Computed values

According to r2SCAN+rVV10, La3Sn (No. 194) has a principal component of the electric field gradient at the lanthanum nucleus of -4.96 10²¹ V/m², an EFG asymmetry parameter η at La of 0.94 and a highest nuclear quadrupole resonance frequency of lanthanum-139 of 4.79 MHz.